1. BaPd2P2 (space group No. 123): r²SCAN softest optical mode frequency at q = 0 (negative if unstable) 83.48 cm-1
2. HfTeF2 (space group No. 123): MS2 (remark: doubtful: the gap is so narrow that the bands may be inverted) reciprocal of the direction-averaged inverse hole effective mass 0.139 m_e
3. Sc2GaN3 (space group I4/mmm), -3.6% uniaxial strain along [001]: PBEsol volume per atom 10.6 Å³ per atom
4. Mo3Ru3P2 (space group No. 6): PET-MAD-S 1.6 (machine-learned potential) G_Hill 99.85 GPa, VRH-averaged elastic modulus E 263.8 GPa, Poisson's ratio (Voigt–Reuss–Hill average) 0.321, longitudinal sound velocity vl (polycrystalline) 6.312 km s⁻¹, polycrystalline transverse sound velocity 3.241 km s⁻¹, θD^el 445.7 K
5. MgCl2, two-dimensional structure: r²SCAN average in-plane Young's modulus of the sheet 41.64 N/m
6. NbFeP (space group No. 216): PET-OMat-S (machine-learned potential) longitudinal sound velocity vl (polycrystalline) 6.900 km s⁻¹, polycrystalline transverse sound velocity 3.823 km s⁻¹, θD^el 520.8 K
7. trigonal Se: PBE+D3+SOC (remark: doubtful: it relaxed to a cell whose proportions differ from the given one's by over 8%) electron effective mass m* 0.07 m_e
8. O3Br, two-dimensional structure: HSE06@PBE ionization energy 9.40 eV
9. Ga3P2As (space group No. 156), +1.6% biaxial strain in the (0001) plane: GLLB-SC reciprocal of the direction-averaged inverse hole effective mass 0.190 m_e
10. Zr3Al3C5 (space group P63/mmc), +1% uniaxial strain along [0001]: PBEsol average Poisson strain -0.175 %
11. Co7Cu (space group No. 12), -0.5% uniaxial strain along [001]: vdW-DF-C09 net spin moment 1.40 Bohr magnetons per atom
12. Cd3SeTe2 (space group No. 156), on the lattice of Hg3SeTe2: PBEsol calculated direct gap Eg,dir 0.195 eV
13. TiO2 (space group No. 154): MACE-MPA-0 (machine-learned potential) elastic stiffness coefficient c44 15.57 GPa, Poisson's ratio (Voigt–Reuss–Hill average) 0.300, longitudinal sound velocity vl (polycrystalline) 4.964 km s⁻¹, polycrystalline transverse sound velocity 2.653 km s⁻¹, θD^el 326.6 K; vs measured: TiO2 (phase not stated): Poisson's ratio 0.28 (polycrystal, 298 K), longitudinal speed of sound 9.15 km/s (298 K); TiO2 (rutile, P42/mnm): transverse speed of sound 5.14 km/s (polycrystal), Debye temperature 760 K
14. K2Co2B2O7 (space group No. 163): PBE+U lattice constant a 5.143 angstrom, length of lattice vector c 17.07 angstrom
15. Zn2STe (space group No. 115), -2.25% biaxial strain in the (110) plane: PBE reciprocal of the direction-averaged inverse hole effective mass 0.231 m_e, strain-induced change in total energy 6.038 meV per atom, average in-plane normal stress (+ tensile, − compressive) -1.704 GPa
16. B8N7P (space group No. 42): rev-vdW-DF2 volume per atom 9.8 Å³ per atom